Simulation summary

crystal  case  theory  remark  result
amorphous Ga-Zn mixed oxide with a molar Ga-to-Zn ratio of 1:5  O atom (bonded to 3 Zn; 3.86 Å from the defect) at interstitial H (charge +1; as a hydroxyl; nearest metals Zn at 2.6 Å, Zn at 2.7 Å, Zn at 2.8 Å, Zn at 3.0 Å and Zn at 3.0 Å)  r2SCAN meta-GGA  not checked against measurements; a learned potential made the glass; includes a lasting rearrangement of the glass; without the cell's charged background, about 0.2 eV higher per unit of positive charge; with the core hole its sign may differ  initial-state O 1s core-level shift (CLS) from the mean O binding energy in the defect-free film -0.30 eV; defect-induced initial-state shift in the O 1s binding energy of the same atom -0.09 eV
reaction Pt(MeCp)(CH3)3(g) + SiH4(g) → PtSi(s) + cyclo[C(CH2)CHCHCHCH](g) + 3/2 C2H4(g) + 4 H2(g)  -  rev-vdW-DF2  this method missed its lab check, putting depositions too far uphill  electronic energy change of the reaction, ΔE 0.08 eV; Gibbs reaction energy at 200 °C, all gases at 1 bar each -3.07 eV; Gibbs reaction energy at 300 °C, all gases at 1 bar each -3.61 eV; Gibbs reaction energy at 400 °C, all gases at 1 bar each -4.16 eV
SiH₃SiH₂SiH₂* decomposition to SiH₃SiH₂* + SiH₂* on an Ni-terminated δ-Ni₂Si(100) slab with axes labelled so that b < a < c  -  harmonic transition-state theory on rev-vdW-DF2  this method missed its lab check on barriers; a bond is so stretched that an adsorbate may be little more than its pieces; only an estimate, as no saddle converged  log10 of the backward rate constant in site⁻¹ s⁻¹ at 300 °C and unit coverages 6.0
0.5 ML O(3-fold hollow)/Mo(110)-(2×1)  O atom (bonded to H and C, and to 2 Mo of the surface) of intact adsorbed hexafluoroacetylacetone (enol), coverage 0.89 per nm²  RPBE ΔSCF on r2SCAN+rVV10 geometries  not checked against measurements; at best metastable, as a reacted form is lower  core-level O 1s binding-energy shift (relative to O bonded to H and C in gaseous Hhfac, after adding the adsorbate-free surface's work function) -1.62 eV
reaction RhCp(CO)2* → Rh(cyclo[CCHCHCHCH])(CO)2* + H* on Rh(111) precovered with 3.8 NH per nm²  1.57 nm² cell  harmonic transition-state theory on rev-vdW-DF2  this method missed its lab check on clean surfaces' barriers; may be too fast, as any rise to the separated fragments isn't counted  log₁₀ of the forward rate constant kf (s⁻¹) at 200 °C 7.0; log₁₀ of the forward rate constant kf (s⁻¹) at 300 °C 8.0; log₁₀ of the forward rate constant kf (s⁻¹) at 400 °C 8.7; log10 of the probability of reaction per impinging gas molecule at 300 °C, provided the layer does not block it 0.0
2-atom Nb cluster on the bare TiN(100) surface  lowest form found, unreacted with the surface  DFT (PBEsol)  the same calculation in r2SCAN+rVV10 missed its lab check; the program warned about an electronic state  per-atom atomization energy of the supported cluster, to free atoms and the bare surface 5.46 eV
shorted FeCAP made of (001)-oriented Pca21 Hf₀.₅Zr₀.₅O₂ and Mo(110) electrodes  8 cation planes thick, ordered alloy, bcc Mo strained to fit the film, abrupt single-domain model, polarization counted from cubic fluorite, with 1/6 O added for each outermost cation at its top interface, polarized toward the top interface  r2SCAN+rVV10  not checked against measurements; includes any change in the interface's reconstruction  energy relative to the stoichiometric interface (O₂ reference at 0 K, uncorrected) -4.57 eV per O added
gas-phase reaction Al(N(CH3)2)F2 → AlHF2 + CH3NCH2  -  ωB97M(2)//PBE0-D3(BJ)  not checked against measurements  ΔH_rxn at 298 K 175.1 kJ mol⁻¹